Calculated properties

compound	symmetry	system	functional	remark	surface formation energy [J/m^2]
TaSi$_2$C$_3$	P3m1	(11$\bar{2}$0) face, 7.9 Å film	PET-OMat-S (machine-learned potential)	-	2.1
L12 Pd$_3$Sc	-	(111) face, 6.8 Å film	DFT (PBE)	doubtful: it includes the strain energy of another functional's geometry	1.5